Calculated properties

Calculations on TiSiO4 (space group #3) ((010) in-plane biaxial strain of +3%) with rigid-ion Morse (force field) yield a volume of 16.5 Å3/atom.
Calculations on Ni (space group Fm-3m) with GGA-PBEsol yield a near-Fermi-level density of states (DOS, window half-width ≈ 0.2 eV) of 1.665 states/eV per atom, a mean magnitude of the group velocity on the Fermi surface of 2.836 10⁵ m/s, a spin polarization near the Fermi level of -79.34 %, a shear modulus (VRH average) of 106.2 GPa, a Hill Young's modulus EH of 275.7 GPa and a single-crystal elastic constant C11 of 314.9 GPa. Measurements on it find a shear modulus of 76 GPa (electroformed), a Young's modulus of 210 GPa (298 K) and a C11 of 250 GPa (rounded values).